DFT results

Li₂PbNiO₄ (P4₁22, No. 91) / r2SCAN+U / formation energy: -1.53 eV/atom